Formula & Symmetry & Method & Pt 5d projected DOS at the Fermi level (states/eV per Pt atom) & Cu 3d projected DOS at the Fermi level (states/eV per Cu atom) & Au 5d projected DOS at the Fermi level (states/eV per Au atom) \\
\hline
Pt$_{3}$Cu$_{12}$Au & P4/mmm & r2SCAN & 0.22 & 0.13 & 0.048 \\